First-principles data

Formula & Case & Theory & Remark & Result \\
\hline
otherwise hydrogen-saturated 2×1 silicon (001) surface & band of the symmetric Si-H stretch of SiH3 bonded to Ge (one mode per cell) at the reacting site after the step SiH4(g) → SiH3* + H* (at the two atoms of one dimer (bare Ge and bare Ge)), simulation cell of 2.4 nm² & rev-vdW-DF2 & not checked against measurements; the product may have lower forms & absolute IR intensity A per cell (E-field perpendicular to the surface) 27 km/mol \\
Q³ α-cristobalite SiO2(101) surface (4.9 SiOH nm⁻²) & band of the bend of CH bonded to two C and Hf (the 2nd highest in wavenumber of 6 such; one mode per cell) at the reacting site after the step O-H* + HfCp(NMe2)3 → O-Hf(C5H5)(NMe2)2* + HNMe2, simulation cell of 1.6 nm² & PBEsol & not checked against measurements; the product may have lower forms; rough, from few k-points & IR intensity per cell summed over both in-plane directions 0.1 km/mol \\